First-principles data

Crystal, Case, Method, Remark, Result
the reaction NiCl2* → NiCl* + Cl* on Ni-terminated δ-Ni2Si(100) (axes b < a < c) precovered with 5.7 Cl per nm², 1.05 nm² cell, harmonic transition-state theory on r2SCAN+rVV10//rev-vdW-DF2, the same calculation in rev-vdW-DF2 missed its lab check on clean surfaces' barriers; an adsorbed state may be short-lived; it may split as it lands; the saddle has no imaginary mode on a rigid slab, log10 of the forward rate constant in s⁻¹ (200 °C) 4.4; log10 of the forward rate constant in s⁻¹ (300 °C) 5.9; log10 of the forward rate constant in s⁻¹ (400 °C) 6.8
bare Co(0001), "C atom (bonded to 3 H and C) of intact adsorbed BuNH2, coverage 1.19 per nm²", r2SCAN+rVV10, -, shortest bond length C-H 1.09 Å; longest bond length C-H 1.10 Å; bond length C-C 1.52 Å; height above the adsorbate-free surface's top heavy atom 3.6 Å